[DFT (r2SCAN)] ordered LaAu2Sn1.5Ge0.5 in P-4m2: states at the Fermi level = 0.37 per eV per atom
[r2SCAN+rVV10] NiTa4Te4 in Pbam: states at the Fermi level = 0.74 per eV per atom
[DFT (r2SCAN)] Ca2Mg3Au2Ga in Cm: states at the Fermi level = 0.47 per eV per atom
[DFT (r2SCAN)] L12 Cu3Al in Pm-3m: states at the Fermi level = 0.28 per eV per atom
[DFT (r2SCAN)] La2Mn3RhP4 in P-4m2: states at the Fermi level = 0.48 per eV per atom
[r2SCAN+rVV10] La8NSe4S3 in R-3m: states at the Fermi level = 0.45 per eV per atom
[DFT (r2SCAN)] HfNbMo2 in P4/mmm: states at the Fermi level = 1.12 per eV per atom
[r2SCAN+rVV10] NiV2Te6 in C2/m: states at the Fermi level = 0.32 per eV per atom
[DFT (r2SCAN)] CrMn2GaC in P4/mmm: states at the Fermi level = 0.38 per eV per atom
[DFT (r2SCAN)] SrNiPdIn5 in Imm2: states at the Fermi level = 0.29 per eV per atom
[DFT (r2SCAN)] Sr2MgAu3Ge4 in P-4m2: states at the Fermi level = 0.33 per eV per atom
[DFT (r2SCAN)] SrPd2P2 in P4/mmm: states at the Fermi level = 0.33 per eV per atom
[DFT (r2SCAN)] Ru2VGa in P4/mmm: states at the Fermi level = 0.47 per eV per atom
[DFT (r2SCAN)] Zr3Ti2Bi3 in P6_3/mcm: states at the Fermi level = 0.87 per eV per atom
[DFT (r2SCAN)] Sc3Ag4Zn4 in Immm: states at the Fermi level = 0.57 per eV per atom
[DFT (r2SCAN)] ordered Hf0.5Ti0.5B2 in Immm: states at the Fermi level = 0.11 per eV per atom
[DFT (r2SCAN)] InGa2Sn in P4/mmm: states at the Fermi level = 0.44 per eV per atom
[DFT (r2SCAN)] LaGa2Sn2 in Cmcm: states at the Fermi level = 0.44 per eV per atom
[r2SCAN+rVV10] NaAg2PtCl8 in P2/m: states at the Fermi level = 0.18 per eV per atom
[DFT (r2SCAN)] Gd2Cr2C3 in C2/m: states at the Fermi level = 0.54 per eV per atom
[DFT (r2SCAN)] La3MgNi3 in Cmcm: states at the Fermi level = 0.83 per eV per atom
[DFT (r2SCAN)] Y2MnPt7P3 in I-4m2: states at the Fermi level = 0.36 per eV per atom
[DFT (r2SCAN)] Mg2Zn2Al3 in C2/m: states at the Fermi level = 0.33 per eV per atom
[r2SCAN+U] CsEuFeO3 in Cmcm: states at the Fermi level = 0.42 per eV per atom